Crystal, Symmetry, Functional, Result
Ba3CdTe2O9, P-3m1, r²SCAN, closest Te–O contact distance 1.95 angstrom; closest Cd–O contact distance 2.26 angstrom; closest Ba–O contact distance 2.99 angstrom
C24H26N4, P-1, r2SCAN+rVV10, closest C–H contact distance 1.08 angstrom; C–C nearest-neighbor distance 1.21 angstrom; closest C–N contact distance 1.34 angstrom
Y5HfIr6, Cmmm, r²SCAN, closest Hf–Ir contact distance 2.83 angstrom; closest Y–Ir contact distance 2.88 angstrom
Nb3Mo2Rh, P4/mmm, r²SCAN, closest Nb–Mo contact distance 2.74 angstrom; closest Nb–Rh contact distance 2.79 angstrom
K2UTiN4, P2/m, r²SCAN, closest Ti–N contact distance 2.06 angstrom; closest U–N contact distance 2.09 angstrom; closest K–N contact distance 2.83 angstrom
Zr6MnAs2, P-62m, r²SCAN, closest Zr–Mn contact distance 2.63 angstrom; closest Zr–As contact distance 2.85 angstrom
Pd8In2As, P4/mmm, r²SCAN, closest Pd–As contact distance 2.50 angstrom; closest Pd–In contact distance 2.82 angstrom; Pd–Pd nearest-neighbor distance 2.82 angstrom
C10H14B2Cl4N2O4Pd, P-1, r2SCAN+rVV10, closest H–O contact distance 0.97 angstrom; closest N–H contact distance 1.03 angstrom; closest H–C contact distance 1.08 angstrom; closest B–O contact distance 1.36 angstrom; C–C nearest-neighbor distance 1.38 angstrom; closest Pd–Cl contact distance 2.31 angstrom
Fe3Ni12Al, P4/mmm, r²SCAN, closest Fe–Ni contact distance 2.46 angstrom; Ni–Ni nearest-neighbor distance 2.47 angstrom; closest Ni–Al contact distance 2.49 angstrom
La3Ag5Zn6, Immm, r²SCAN, closest Ag–Zn contact distance 2.64 angstrom; closest La–Zn contact distance 3.16 angstrom
BaNiIrP2, I-4m2, r²SCAN, closest Ir–P contact distance 2.30 angstrom; closest Ni–P contact distance 2.30 angstrom; closest Ba–P contact distance 3.38 angstrom
Sr3Pd2In9, Immm, r²SCAN, closest Pd–In contact distance 2.80 angstrom; In–In nearest-neighbor distance 2.91 angstrom; closest Sr–Pd contact distance 3.43 angstrom; closest Sr–In contact distance 3.48 angstrom
Sr3BiAlO6, P21/c, r²SCAN, closest Al–O contact distance 1.86 angstrom; closest Bi–O contact distance 2.08 angstrom; closest Sr–O contact distance 2.41 angstrom
MnPd8Zn2, Immm, r²SCAN, closest Pd–Zn contact distance 2.56 angstrom; closest Mn–Pd contact distance 2.69 angstrom
Ta2WB2, P4/mbm, r²SCAN, B–B nearest-neighbor distance 1.91 angstrom; closest Ta–B contact distance 2.43 angstrom; closest W–B contact distance 2.47 angstrom
Li2Ni(PO4)2, Cm, r2SCAN+U, closest P–O contact distance 1.53 angstrom; closest Li–O contact distance 1.93 angstrom; closest Ni–O contact distance 1.99 angstrom
Hg2SnSe4, I-4, r2SCAN+rVV10, closest Sn–Se contact distance 2.55 angstrom; closest Hg–Se contact distance 2.68 angstrom
Rb3NaSi4, P21/c, r²SCAN, Si–Si nearest-neighbor distance 2.39 angstrom; closest Na–Si contact distance 3.05 angstrom; closest Rb–Si contact distance 3.42 angstrom
Cs4PdGe2O7, P-1, r²SCAN, closest Ge–O contact distance 1.71 angstrom; closest Pd–O contact distance 2.06 angstrom; closest Cs–O contact distance 2.96 angstrom
MnSnO4, I41md, r2SCAN+U, closest Mn–O contact distance 1.87 angstrom; closest Sn–O contact distance 2.01 angstrom
Sr2Mg2Ga, C2/c, r²SCAN, closest Mg–Ga contact distance 2.88 angstrom; closest Sr–Ga contact distance 3.40 angstrom
La3Mg, I4/mmm, r²SCAN, La–La nearest-neighbor distance 3.58 angstrom; closest La–Mg contact distance 3.58 angstrom
Cs2Cu(SeO3)2, C2/m, r²SCAN, closest Se–O contact distance 1.67 angstrom; closest Cu–O contact distance 1.93 angstrom; closest Cs–O contact distance 2.91 angstrom
Cs2KBr3, P-3m1, r2SCAN+rVV10, closest K–Br contact distance 3.33 angstrom; closest Cs–Br contact distance 3.58 angstrom